Simulation summary

When InCuO (No. 13) (+3% uniaxial strain along [100]) is calculated with GGA-PBEsol, the density of states N(E) averaged over approximately E_F ± 0.4 eV is 0.244 states/eV per atom and the total energy per atom referenced to zero strain is 0.899 meV per atom.
We ran r²SCAN on ScFe3Pt3P4 (No. 38) (spins ferromagnetic) and found that its density of states N(E) averaged over approximately E_F ± 0.4 eV is 0.399 states/eV per atom, its spin polarisation of the electronic states near the Fermi level is 7.30 % and its maximum local spin moment is 1.351 Bohr magnetons.
We ran PBEsol+SOC on diamond-cubic Ge (remark: doubtful) and found that its density of states N(E) averaged over approximately E_F ± 0.4 eV is 0.045 states/eV per atom.
When CrTaN2 (P4/mmm) (spins alternating (001) planes) is calculated with WC, the density of states N(E) averaged over approximately E_F ± 0.4 eV is 0.516 states/eV per atom and the maximum local spin moment is 2.268 Bohr magnetons.
When Fe3Co3PtNi5 (No. 6) (+2.4% uniaxial strain along [001]) is calculated with LDA, the density of states N(E) averaged over approximately E_F ± 0.4 eV is 0.905 states/eV per atom, the spin polarisation of the electronic states near the Fermi level is -40.79 % and the maximum local spin moment is 2.774 Bohr magnetons.
We ran GGA-PBEsol on Cr3Hf2ZrN6 (No. 38) and found that its density of states N(E) averaged over approximately E_F ± 0.4 eV is 0.340 states/eV per atom, its spin polarisation of the electronic states near the Fermi level is 5.97 % and its maximum local spin moment is 2.549 Bohr magnetons.
We ran LDA on ZrTi6PtSi8 (No. 6) (at 7.5 GPa) and found that its density of states N(E) averaged over approximately E_F ± 0.4 eV is 0.504 states/eV per atom.
We ran LDA on Co2Ni3Si10 (No. 12) (+2% biaxial strain in the (001) plane, other dimensions held) and found that its density of states N(E) averaged over approximately E_F ± 0.4 eV is 0.214 states/eV per atom.
When PbFe2OS2 (Pmmn) is calculated with SCAN, the density of states N(E) averaged over approximately E_F ± 0.4 eV is 0.421 states/eV per atom, the spin polarisation of the electronic states near the Fermi level is -36.86 % and the maximum local spin moment is 3.358 Bohr magnetons.
We ran GGA-PBE on WMo6CrN8 (No. 6) (+2% biaxial strain in the (001) plane) and found that its density of states N(E) averaged over approximately E_F ± 0.4 eV is 0.480 states/eV per atom.
We ran GGA-PBE on HfNbN2 (No. 187) and found that its density of states N(E) averaged over approximately E_F ± 0.4 eV is 0.365 states/eV per atom.
When WSiC2 (P3m1) (+1.12% shear strain between [11-20] and [0001]) is calculated with GGA-PBEsol, the density of states N(E) averaged over approximately E_F ± 0.4 eV is 0.335 states/eV per atom, the total energy per atom referenced to zero strain is 0.134 meV per atom and the shear stress is 0.355 GPa.
When NbW2MoS5Te3 (No. 6) (-3% biaxial strain in the (001) plane) is calculated with r²SCAN, the density of states N(E) averaged over approximately E_F ± 0.4 eV is 0.349 states/eV per atom.
We ran r²SCAN on Zr6CN5 (No. 10) (+1.2% uniaxial strain along [100]) and found that its density of states N(E) averaged over approximately E_F ± 0.4 eV is 0.297 states/eV per atom, its total energy per atom referenced to zero strain is 1.996 meV per atom and its uniaxial stress (tension positive) is 4.531 GPa.
We ran GGA-PBEsol on Rh5B4 (No. 194) (at 15 GPa) and found that its density of states N(E) averaged over approximately E_F ± 0.4 eV is 0.305 states/eV per atom.
When Sb (No. 141) is calculated with TPSS, the density of states N(E) averaged over approximately E_F ± 0.4 eV is 0.538 states/eV per atom.
When Ni8As6BiSb (No. 42) is calculated with LDA, the density of states N(E) averaged over approximately E_F ± 0.4 eV is 0.612 states/eV per atom.
When RuIr3Si8 (No. 12) is calculated with rSCAN, the density of states N(E) averaged over approximately E_F ± 0.4 eV is 0.400 states/eV per atom.
When MnRu3 (No. 123) is calculated with GGA-PBEsol, the density of states N(E) averaged over approximately E_F ± 0.4 eV is 1.064 states/eV per atom and the maximum local spin moment is 2.453 Bohr magnetons.
When Sn2Se3Te (P3m1) is calculated with PBE+D3(BJ), the density of states N(E) averaged over approximately E_F ± 0.4 eV is 0.461 states/eV per atom.
We ran GFN1-xTB (tight binding) on Si4Ge2CSn (P3m1) (P3m1 order with 27% unlike pairs) and found that its density of states N(E) averaged over approximately E_F ± 0.4 eV is 0.211 states/eV per atom and its energy relative to the P3m1 ordering with 31% unlike pairs is -42.29 meV per atom.
When La2NiTi3O10 (I-4m2) (+1.5% biaxial strain in the (110) plane) is calculated with GGA-PBEsol, the density of states N(E) averaged over approximately E_F ± 0.4 eV is 0.176 states/eV per atom, the total energy per atom referenced to zero strain is 4.020 meV per atom and the mean biaxial stress (tension positive) is 3.954 GPa.
When TiNb2N3 (No. 123) is calculated with GGA-PBE, the density of states N(E) averaged over approximately E_F ± 0.4 eV is 0.481 states/eV per atom.
When CuSeS (Pca21) (+3% biaxial strain in the (001) plane) is calculated with PBEsol+D3(BJ), the density of states N(E) averaged over approximately E_F ± 0.4 eV is 0.578 states/eV per atom.
We ran r2SCAN+D3(BJ) on HfTaSi2O8 (No. 12) (-2.25% biaxial strain in the (100) plane, other dimensions held) (remark: doubtful) and found that its density of states N(E) averaged over approximately E_F ± 0.4 eV is 0.076 states/eV per atom.
When ZnNb2Se6 (No. 136) (at 6 GPa) is calculated with GGA-PBEsol, the density of states N(E) averaged over approximately E_F ± 0.4 eV is 0.484 states/eV per atom.
We ran WC on Co3Pt2Si10 (No. 139) (on the lattice of Co3Ni2Si10) and found that its density of states N(E) averaged over approximately E_F ± 0.4 eV is 0.213 states/eV per atom.
We ran r²SCAN on PdCu7In4 (No. 164) (+0.5% uniaxial strain along [11-20]) and found that its density of states N(E) averaged over approximately E_F ± 0.4 eV is 0.219 states/eV per atom.
We ran GGA-PBE on CrMoN2 (No. 8) and found that its density of states N(E) averaged over approximately E_F ± 0.4 eV is 0.528 states/eV per atom.
When WMo2N3 (No. 187) is calculated with GGA-PBEsol, the density of states N(E) averaged over approximately E_F ± 0.4 eV is 0.453 states/eV per atom and the E − E(P-3m1 ordering) is 1.931 meV per atom.
When K2Si3C (No. 155) is calculated with WC, the density of states N(E) averaged over approximately E_F ± 0.4 eV is 0.523 states/eV per atom.
When 6H-perovskite LiBa3Ru2O9 is calculated with r²SCAN (remark: not the ground state), the density of states N(E) averaged over approximately E_F ± 0.4 eV is 0.255 states/eV per atom, the spin polarisation of the electronic states near the Fermi level is 98.32 % and the maximum local spin moment is 1.215 Bohr magnetons.